Compound, Space group, Case, Theory, Remark, Highest zone-center phonon [cm⁻¹]
hafnium bismuth nitride Hf2BiN, P63/mmc, -, GGA-PBEsol, without LO-TO splitting, 492
Ba2BiO6Sb, R-3, +2% equibiaxial strain in (0001), r2SCAN meta-GGA, without LO-TO splitting, 657
Xe, P63/mmc, 1.5 GPa, SevenNet-l3i5+D3(BJ) (machine-learned potential), without LO-TO splitting, 64
HgSb2S4, C2/m, -, GGA-PBEsol, without LO-TO splitting, 352
cesium rubidium technetium oxide CsRb2TcO4, I-4, -, HSE06 hybrid DFT, without LO-TO splitting, 819
KInSe, Cmcm, -, HSE06 hybrid DFT, without LO-TO splitting, 161
scandium aluminum nitride Sc5Al3N8, Immm, -, GGA-PBEsol, without LO-TO splitting, 691
gadolinium bismuth oxide Gd2BiO2, I4/mmm, -1% equibiaxial strain in (001), CHGNet 0.3.0 (machine-learned potential), without LO-TO splitting, 437